Computed values

Task: estimate the vdW-DF-cx result for a neutral Ca-site vacancy (V_{Ca}) (site 2 of 2) in rhombohedral Ca2RuAgO6 (#146) (vs. pure elements, 40 atoms/cell) (remark: doubtful: it includes the strain energy of another functional's geometry).
Answer: formation energy 8.00 eV

Task: estimate the r2SCAN+SOC result for a neutral Si-site vacancy (V_{Si}) (site 2 of 5) in monoclinic SnSi5C4Ge2 (#6) (vs. pure elements, 24 atoms/cell).
Answer: formation energy -0.09 eV

Q: What does DFT-PBEsol give for a neutral O-site vacancy (V_{O}) (next to 1 Hf and 2 Ti) in orthorhombic HfWTi2O8 (#21) (vs. pure elements, 36 atoms/cell) (remark: doubtful)?
A: The formation energy is 5.90 eV.

Task: estimate the vdW-DF3-opt1 result for a neutral N vacancy (site 2 of 2) in Zr8In2C3N3 (P-3m1) (48-atom cell, from the pure elements) (remark: doubtful: it includes the strain energy of another functional's geometry).
Answer: formation energy 4.51 eV

Q: What does DFT (LDA) give for a neutral Si-on-Ge antisite in Co2Ni2GeSi3 (Pm) (32-atom cell, from the pure elements) (remark: doubtful: it includes the strain energy of another functional's geometry)?
A: The formation energy is -0.48 eV.

Task: estimate the OFR2 result for a neutral Ir-site vacancy (V_{Ir}) (site 3 of 3) in tetragonal MoIr5Al4 (#123) (vs. pure elements, 40 atoms/cell) (remark: doubtful: it includes the strain energy of another functional's geometry).
Answer: formation energy 1.46 eV

Task: estimate the optB86b-vdW result for a neutral Rh antisite on the P site (Rh_{P}) in tetragonal BaRh2P2 (#139) (vs. pure elements, 25 atoms/cell) (remark: doubtful: it includes the strain energy of another functional's geometry).
Answer: formation energy 1.45 eV

Q: What does DFT-PBEsol give for a neutral H interstitial in Mg4RhCu3 (P4/mmm) (32-atom cell, from the pure elements)?
A: The formation energy is -0.20 eV.

Q: What does DFT-PBEsol give for a neutral Al-on-As antisite (next to 1 Al and 3 In) in In4Al3As7 (Imm2) (28-atom cell, from the pure elements)?
A: The formation energy is 2.52 eV.

Q: What does hybrid DFT (HSE06) give for a neutral Nb-site vacancy (V_{Nb}) in tetragonal Hf2Ta2NbC5 (#139) (vs. pure elements, 50 atoms/cell) (remark: doubtful: it includes the strain energy of another functional's geometry)?
A: The formation energy is 5.92 eV.

Task: estimate the DFT (r2SCAN) result for a neutral Mg vacancy (site 2 of 5) in Mg12PdIn3 (P4/mmm) (32-atom cell, from the pure elements).
Answer: formation energy 0.76 eV

Task: estimate the DFT (r2SCAN) result for a neutral Cr-site vacancy (V_{Cr}) (site 2 of 2) in tetragonal Cr2Ti2NbN5 (#107) (vs. pure elements, 50 atoms/cell) (remark: not the ground state).
Answer: formation energy 0.99 eV

Task: estimate the DFT (LDA) result for a neutral H interstitial in Ta2NbWS8 (P-6m2) (36-atom cell, from the pure elements) (remark: doubtful: it includes the strain energy of another functional's geometry).
Answer: formation energy -0.97 eV

Q: What does hybrid DFT (HSE06) give for a neutral Sc antisite on the Hf site (Sc_{Hf}) (site 1 of 2) in monoclinic Sc3InHf2N6 (#6) (vs. pure elements, 24 atoms/cell) (remark: doubtful: it includes the strain energy of another functional's geometry)?
A: The formation energy is -0.80 eV.

Q: What does SevenNet-l3i5 (machine-learned potential) give for a neutral Ni-site vacancy (V_{Ni}) (13-fold site) in hexagonal Ni7Cu2 (#189) (27-atom cell, Cu-rich growth conditions)?
A: The formation energy is 1.40 eV.

Task: estimate the DFT (r2SCAN) result for a neutral O-site vacancy (V_{O}) (site 4 of 4) in orthorhombic Ba2SrTi3O9 (#35) (vs. pure elements, 30 atoms/cell).
Answer: formation energy 5.82 eV

Q: What does hybrid DFT (HSE06) give for a neutral Y antisite on the Al site (Y_{Al}) in rhombohedral Y2Ga3Al3 (#166) (vs. pure elements, 32 atoms/cell) (remark: doubtful: it includes the strain energy of another functional's geometry)?
A: The formation energy is 1.01 eV.

Q: What does DFT (LDA) give for a neutral Pd-on-Sc antisite (8-fold site) in Sc4Pd2CuGa (R-3m) (32-atom cell, from the pure elements) (remark: doubtful: it includes the strain energy of another functional's geometry)?
A: The formation energy is 0.72 eV.

Q: What does DFT-PBEsol give for a neutral Sb-site vacancy (V_{Sb}) (5-fold site) in tetragonal Ca2MgNi4Sb3 (#115) (vs. pure elements, 30 atoms/cell)?
A: The formation energy is 2.80 eV.

Q: What does MACE-MPA-0 (machine-learned potential) give for a neutral Pt antisite on the Sc site (Pt_{Sc}) in hexagonal ScPt3Al2 (#194) (vs. pure elements, 48 atoms/cell)?
A: The formation energy is 2.66 eV.

Task: estimate the SCAN result for a neutral Br vacancy in CsO4Br (I41/amd) (24-atom cell, from the pure elements) (remark: doubtful: it includes the strain energy of another functional's geometry).
Answer: formation energy 0.59 eV

Task: estimate the MACE-MPA-0 (machine-learned potential) result for a neutral Ni-site vacancy (V_{Ni}) (site 1 of 5) in tetragonal MoFeNi14 (#123) (vs. pure elements, 32 atoms/cell).
Answer: formation energy 1.31 eV

Q: What does DFT-PBEsol give for neutral interstitial Te (Te_{i}) in rhombohedral Pt2Te3 (#167) (30-atom cell, Te-rich growth conditions)?
A: The formation energy is 2.04 eV.

Q: What does WC give for a neutral Au-site vacancy (V_{Au}) in rhombohedral Nb2AuC (#166) (vs. pure elements, 28 atoms/cell) (remark: doubtful: it includes the strain energy of another functional's geometry)?
A: The formation energy is 2.43 eV.

Task: estimate the SCAN+rVV10 result for a neutral O vacancy (site 4 of 9) in US2O9 (P-1) (24-atom cell, from the pure elements) (remark: doubtful: it includes the strain energy of another functional's geometry).
Answer: formation energy 2.59 eV

Task: estimate the hybrid DFT (HSE06) result for neutral interstitial Se (Se_{i}) in rhombohedral Mg2Cd2SeTe3 (#160) (vs. pure elements, 32 atoms/cell).
Answer: formation energy 1.19 eV

Q: What does DFT-PBEsol give for a neutral Te antisite on the P site (Te_{P}) in tetragonal UPTe (#139) (vs. pure elements, 30 atoms/cell)?
A: The formation energy is 1.12 eV.

Task: estimate the DFT (LDA) result for a neutral Au-site vacancy (V_{Au}) (site 2 of 2) in orthorhombic Zr3Ti3Au2 (#25) (vs. pure elements, 32 atoms/cell) (remark: doubtful: it includes the strain energy of another functional's geometry).
Answer: formation energy 4.46 eV

Q: What does DFT (r2SCAN) give for a neutral Ag-site vacancy (V_{Ag}) (site 3 of 3) in rhombohedral Ag6Cu (#166) (28-atom cell, Ag-rich growth conditions)?
A: The formation energy is 0.76 eV.

Task: estimate the r2SCAN+D3(BJ)-ATM result for a neutral F-site vacancy (V_{F}) (site 3 of 3) in a sheet of MgSb2F8 (vs. pure elements, 33 atoms/cell).
Answer: formation energy 4.90 eV

Task: estimate the hybrid DFT (HSE06) result for a neutral S-site vacancy (V_{S}) (site 2 of 2) in rhombohedral KTiS2 (#160) (vs. pure elements, 28 atoms/cell) (remark: doubtful: it includes the strain energy of another functional's geometry).
Answer: formation energy 2.95 eV

Q: What does DFT (r2SCAN) give for a neutral Sn-on-In antisite in Rh6In3B2Sn2 (P-62m) (26-atom cell, from the pure elements)?
A: The formation energy is -0.18 eV.